At the r²SCAN level, rhombohedral magnesium carbodiimide (#166) shows a hole mass in the heaviest direction of 1.68 mₑ, a holes' distance to the next band at their edge of 0.00 eV, a least vertical distance from the electrons' band to the next, near its edge of 3.02 eV and a holes' least distance to the next band, among the states near their edge of 0.00 eV. At the r²SCAN level, 2H-molybdenum(IV) telluride (#194) shows a hole mass in the heaviest direction of 1.83 mₑ, a holes' distance to the next band at their edge of 0.45 eV, an electrons' least distance to the next band, among the states near their edge of 0.46 eV, a holes' least distance to the next band, among the states near their edge of 0.02 eV, a mean mass of the heavier carrier in r2SCAN of 1.24 mₑ and a contrast between the electrons' and the holes' directions in r2SCAN of 1.8.